Computed values

RPBE-D3//r2SCAN+rVV10 run on Ta(NMe2)5 adsorbed on α-cristobalite SiO2(101) with 4.9 single silanols per nm², coverage 0.61 per nm², intact (remark: the same calculation in r2SCAN+rVV10 missed its lab check; at best metastable, as a reacted form is lower in r2SCAN+rVV10) finished: adsorption energy (negative if bound) = -0.86 eV